Task: estimate the PBEsol result for La$_{2}$YAlO$_{6}$ [R$\bar{3}$, #148].
Answer: static dielectric constant 29.7

Q: What does PBEsol give for Ca4AsSbO [I4mm] (remark: doubtful)?
A: The static dielectric constant is 20.6.

Task: estimate the PBEsol result for LaLuNb$_{2}$O$_{8}$ [Cm, #8] (-2% equibiaxial strain in (001)).
Answer: static dielectric constant 36.5

Task: estimate the PBEsol result for Cd3ZnTeS3 [Pmm2] (remark: doubtful).
Answer: static dielectric constant 10.7

Task: estimate the r2SCAN+D3(BJ)-ATM result for YAlO$_{3}$ (yttrium orthoaluminate) [Imma, #74].
Answer: static dielectric constant 21.6
In experiments on YAlO3 (Pnma), the static permittivity is 16 (298 K).

Q: What does PBEsol give for layered hexagonal MgMoN$_{2}$ (+2% strain along [0001], no Poisson relaxation)?
A: The static dielectric constant is 15.9.

Q: What does PBEsol give for CaZn$_{3}$O$_{4}$ [P$\bar{4}$m2, #115] (remark: doubtful)?
A: The static dielectric constant is 9.3.

Task: estimate the SG4 result for K$_{2}$SnF$_{6}$ (potassium hexafluorostannate) [P$\bar{3}$1m, #162].
Answer: static dielectric constant 5.3